DFT results

Calculations on Zr on Hf's site next to a vacancy of O in monoclinic HfO2 (space group P21/c) (on the O site with 4 Hf neighbours at a mean 2.20 Å, net spin 1 μB at charge -1 and 0 μB at charge -2) with HSE06 (remark: the spin is unsure; such energies were too low in their lab check) yield a vertical defect-to-conduction-band transition energy, initial charge -2 of 0.81 eV.
Calculations on V_N in beta-silicon nitride (on the N site with 3 Si neighbours at a mean 1.74 Å, net spin 0 μB at charge -1 and 1 μB at charge -2, in a metastable form at charge -2) with r²SCAN (remark: such energies were too low in their lab check) yield a vertical defect-to-conduction-band transition energy, initial charge -2 of 1.52 eV and a vertical emission energy for radiative hole capture at charge state -2 of 3.46 eV.
With DD-r2SCAN, we obtain for a vacancy of Si in α-quartz SiO2 (space group P3221) (net spin 0 μB at charge 0 and 1 μB at charge -1, in a metastable form at charge -1) (remark: a lower electronic state was found; one charge is never the lowest (negative U); such values missed their lab check) a vertical defect-to-conduction-band transition energy, initial charge -1 of 9.13 eV and a vertical emission energy for radiative hole capture at charge state -1 of 1.45 eV.
With HSE06, we obtain for Ru_Zr in baddeleyite (zirconium dioxide) (net spin 2 μB at charge +2 and 3 μB at charge +1) (remark: the spin is unsure; a lower electronic state was found; the host also self-traps holes; such energies were too low in their lab check) a vertical optical ionization energy, hole to the valence band, initial charge state +2 of 2.07 eV.
Calculations on W on Hf's site in HfZrO4 (space group Pc) (net spin 2 μB at charge -2 and 1 μB at charge -3) with r²SCAN (remark: one charge is never the lowest (negative U); such energies were too low in their lab check) yield a vertical defect-to-conduction-band transition energy, initial charge -3 of 1.48 eV.
With HSE06, we obtain for the V_Si–Fᵢ complex in silicon (Si) (net spin 1 μB at charge 0 and 2 μB at charge -1) (remark: the spin is unsure; such energies were too low in their lab check) a vertical defect-to-conduction-band transition energy, initial charge -1 of 0.37 eV and a vertical emission energy for radiative hole capture at charge state -1 of 0.77 eV.
Calculations on Coᵢ in alpha-aluminum oxide (net spin 2 μB at charge +1 and 1 μB at charge 0) with DD-r2SCAN (remark: one charge is never the lowest (negative U); such values missed their lab check) yield a vertical defect-to-conduction-band transition energy, initial charge 0 of 3.74 eV and a vertical emission energy for radiative hole capture at charge state 0 of 6.41 eV.
With HISS, we obtain for Nᵢ in 4H-silicon carbide (space group P6₃mc) (net spin 1 μB at charge 0 and 0 μB at charge -1, in a metastable form at charge 0) (remark: such values missed their lab check) a vertical defect-to-conduction-band transition energy, initial charge -1 of 2.79 eV and a vertical emission energy for radiative hole capture at charge state -1 of 0.90 eV.
Calculations on Rh_Ga in IGZO (InGaZnO₄) (space group P2/m) (with its cations ordered, net spin 2 μB at charge 0 and 1 μB at charge -1) with HSE06 (remark: such energies were too low in their lab check) yield a vertical defect-to-conduction-band transition energy, initial charge -1 of 1.10 eV and a vertical emission energy for radiative hole capture at charge state -1 of 1.92 eV.
With HISS, we obtain for Oᵢ in gallium(III) nitride (GaN) (net spin 1 μB at charge -1 and 0 μB at charge -2, in a metastable form at charge -2) (remark: one charge is never the lowest (negative U); such values missed their lab check) a vertical defect-to-conduction-band transition energy, initial charge -2 of 2.43 eV and a vertical emission energy for radiative hole capture at charge state -2 of 1.63 eV.
With DD-r2SCAN, we obtain for Zn_La in hexagonal lanthana (space group P-3m1) (net spin 3 μB at charge +2 and 2 μB at charge +1) (remark: the same atoms are lower as another defect; the spin is unsure; the host also self-traps holes; such values missed their lab check) a vertical optical ionization energy, hole to the valence band, initial charge state +2 of 2.22 eV.